First-principles data

formula	space group	functional	energy of formation [eV/atom]
ordered Sn<sub>0.5</sub>Si<sub>0.5</sub>O<sub>2</sub>	C2	SevenNet-0 (machine-learned potential)	-2.07